First-principles data

Crystal  Symmetry  System  Functional  Result
RhCo2  P-3m1  (10-10)-oriented surface, 4.5-Å-thick slab  DFT (PBE)  work function 4.72 eV
Sn3GeO4  I4mm  nanosheet, 2 monolayers  TPSS  electron affinity (EA) 3.31 eV